Cd2 Hg1 S1 Te2 [#8] / DFT-LDA / volume 29.6 Å^3/atom
Cd1 F6 Na1 Rb1 [#149] / HSEsol / calculated VBM–CBM gap 0.00 eV
Ag1 Cd1 Na1 S4 Si1 [#82] / mBJ / calculated VBM–CBM gap 2.83 eV
BaNiF6 [R-3m] / PET-OMAD-S (machine-learned potential) / volume 13.4 Å^3/atom